DFT results

crystal	symmetry	case	theory	result
Tl2Mn2CrS4	Ibam	-	r²SCAN+rVV10	magnetic moment per atom 0.00 μ_B/atom
Lu2Co17	No. 166	transition: Curie	PBE force theorem, mean field	Curie point from molecular-field theory with force-theorem exchange constants 1501 K